Compound	Space group	Functional	Result
Ca6FeN5	P63/mcm	r2SCAN meta-GGA	density 2.99 g/cm³; signed distance to the hull of all other phases (positive above) -14 meV per atom; cohesion energy 4.38 eV atom⁻¹
Mg2InO2(BO3)	P2/m	DFT (PBEsol)	density 4.47 g/cm³
Pr2MgNiO6	P21/c	DFT (PBEsol)	density 6.86 g/cm³
CaMnAlF7	P2/m	r²SCAN+U	density 2.96 g/cm³; signed distance to the hull of all other phases (positive above) 42 meV per atom
K2OsO4	Pbam	r²SCAN+rVV10	density 5.32 g/cm³; signed distance to the hull of all other phases (positive above) 49 meV per atom; cohesion energy 4.67 eV atom⁻¹
ZrNH	P-62m	r2SCAN meta-GGA	density 6.48 g/cm³; signed distance to the hull of all other phases (positive above) -60 meV per atom; cohesion energy 5.63 eV atom⁻¹
CsTlCu2O2	Pmmn	r²SCAN+U	density 6.11 g/cm³; signed distance to the hull of all other phases (positive above) 15 meV per atom
Mg3MoB8	P6/mmm	r2SCAN meta-GGA	density 3.81 g/cm³; signed distance to the hull of all other phases (positive above) 33 meV per atom; cohesion energy 5.26 eV atom⁻¹; density of states at the Fermi level 0.24 per eV per atom